Simulation summary

Task: estimate the Tersoff (force field) result for GeSi3 (Pmn21).
Answer: lowest zone-centre optic mode frequency (negative when imaginary) 134.6 cm^-1

Task: estimate the PBE result for WNb (Cmmm) (under 12 GPa).
Answer: lowest zone-centre optic mode frequency (negative when imaginary) 170.1 cm^-1

Q: What does PBE give for L12 SnPt3 (Pm-3m) (under 5 GPa)?
A: The lowest zone-centre optic mode frequency (negative when imaginary) is 91.02 cm^-1.

Task: estimate the PET-OMat-S (machine-learned potential) result for Zr4Si3Ge (P2/m).
Answer: lowest zone-centre optic mode frequency (negative when imaginary) -109.0 cm^-1

Q: What does PBE give for Nb2CN (Pmm2) (-2% (100) biaxial strain)?
A: The lowest zone-centre optic mode frequency (negative when imaginary) is 191.4 cm^-1.

Q: What does PBEsol give for AlNi2W (Fm-3m) (under 8 GPa)?
A: The lowest zone-centre optic mode frequency (negative when imaginary) is 169.7 cm^-1.

Task: estimate the PET-MAD-S 1.6 (machine-learned potential) result for a sheet of MoWSe4 (uniaxially strained in-plane by -0.75%, normal to a shortest lattice vector).
Answer: lowest zone-centre optic mode frequency (negative when imaginary) 102.2 cm^-1

Q: What does PBE give for Sn3SiO8 (R-3)?
A: The lowest zone-centre optic mode frequency (negative when imaginary) is 90.43 cm^-1.

Task: estimate the MACE-MPA-0 (machine-learned potential) result for Al8Mn4Ta (I4/mmm).
Answer: lowest zone-centre optic mode frequency (negative when imaginary) 54.86 cm^-1

Task: estimate the rev-vdW-DF2 result for InLiO2 (P4/mmm) (under 10 GPa).
Answer: lowest zone-centre optic mode frequency (negative when imaginary) -394.1 cm^-1

Task: estimate the PET-MAD-S 1.6 (machine-learned potential) result for Mo3WN4 (P2/m).
Answer: lowest zone-centre optic mode frequency (negative when imaginary) -230.8 cm^-1

Task: estimate the PBEsol result for LiBS2 (R3m).
Answer: lowest zone-centre optic mode frequency (negative when imaginary) 128.0 cm^-1

Q: What does PBEsol give for TlAuTe2 (I-4m2)?
A: The lowest zone-centre optic mode frequency (negative when imaginary) is 40.41 cm^-1.

Task: estimate the PET-OMAD-S+D3(BJ) (machine-learned potential) result for InTe (R3m).
Answer: lowest zone-centre optic mode frequency (negative when imaginary) 31.49 cm^-1

Task: estimate the PBEsol result for Ga3PAsSb (Imm2).
Answer: lowest zone-centre optic mode frequency (negative when imaginary) 56.49 cm^-1

Task: estimate the PET-OMat-S (machine-learned potential) result for TaHfSi4 (F222).
Answer: lowest zone-centre optic mode frequency (negative when imaginary) 122.0 cm^-1

Task: estimate the PBE+D3(BJ) result for ZrS2 (P-3m1) (-0.75% (0001) biaxial strain).
Answer: lowest zone-centre optic mode frequency (negative when imaginary) 157.8 cm^-1 and mean high-frequency relative permittivity 10.43
In experiments on unstrained ZrS2 (CdI2 type, P-3m1), the electronic permittivity is 9.23 (in the basal plane, 298 K, infrared reflectance).

Q: What does PET-OMat-S (machine-learned potential) give for TiTaRuAl (Pmmm)?
A: The lowest zone-centre optic mode frequency (negative when imaginary) is 122.1 cm^-1.

Q: What does MACE-MPA-0 (machine-learned potential) give for InS (Pnnm) (+1.2% (100) biaxial strain) (remark: doubtful: it relaxed to a cell whose proportions differ from the given one's by over 8%)?
A: The lowest zone-centre optic mode frequency (negative when imaginary) is 43.16 cm^-1.

Q: What does r2SCAN give for Al2AsSb (R3m) (-2% uniaxial deformation along [11-20])?
A: The lowest zone-centre optic mode frequency (negative when imaginary) is 63.39 cm^-1.

Task: estimate the PET-OMat-S (machine-learned potential) result for tetragonal rutile SnO2.
Answer: lowest zone-centre optic mode frequency (negative when imaginary) 19.30 cm^-1

Q: What does PBE+D3(BJ) give for MoSSe (P-6m2) (+2% (0001) biaxial strain)?
A: The lowest zone-centre optic mode frequency (negative when imaginary) is 30.53 cm^-1.

Q: What does GFN1-xTB (tight binding) give for Al3PAs2 (Imm2)?
A: The lowest zone-centre optic mode frequency (negative when imaginary) is 67.64 cm^-1.

Q: What does PBE give for Zn3MgSe4 (Pmm2)?
A: The lowest zone-centre optic mode frequency (negative when imaginary) is 62.21 cm^-1, the mean high-frequency relative permittivity is 6.568 and the polarization-averaged long-wavelength refractive index is 2.563.